When PaSc3Ir3PtSb3Te (R3m) is calculated with r2SCAN (remark: with spin-orbit coupling), the energy relative to the most stable decomposition products is 55 meV/atom.

We ran r2SCAN+U on Ba6Ni3ScHfRuO18 (R3m) and found that its energy relative to the most stable decomposition products is 22 meV/atom.

When CoPd5Si2 (P21/m) is calculated with r2SCAN, the energy relative to the most stable decomposition products is 88 meV/atom and the DOS at EF is 0.29 per eV per atom.

We ran r2SCAN+U on Ti3SiO6 (Pca21) and found that its energy relative to the most stable decomposition products is 24 meV/atom.

When tetragonal SnRuMn₆ (P4/m) is calculated with r2SCAN, the energy relative to the most stable decomposition products is 27 meV/atom and the DOS at EF is 0.70 per eV per atom.

We ran r2SCAN on monoclinic Cr₇Ge (C2/m) and found that its energy relative to the most stable decomposition products is 20 meV/atom and its DOS at EF is 0.44 per eV per atom.

We ran r2SCAN on orthorhombic FeYC (Pnma) and found that its energy relative to the most stable decomposition products is 179 meV/atom and its DOS at EF is 0.04 per eV per atom.

We ran r2SCAN on orthorhombic CoOF (Pmn2₁) and found that its energy relative to the most stable decomposition products is 24 meV/atom.

When orthorhombic NiTi₂B₃ (Pmmm) is calculated with r2SCAN, the energy relative to the most stable decomposition products is 26 meV/atom, the cohesive energy of the solid is 6.35 eV per atom and the DOS at EF is 0.31 per eV per atom.

When tetragonal Al₂Be₃Rh₄Co₂ (I4/mmm) is calculated with r2SCAN, the energy relative to the most stable decomposition products is 26 meV/atom and the DOS at EF is 0.31 per eV per atom.

When Co2NiCu5 (R-3m) is calculated with r2SCAN, the energy relative to the most stable decomposition products is 54 meV/atom and the DOS at EF is 0.52 per eV per atom.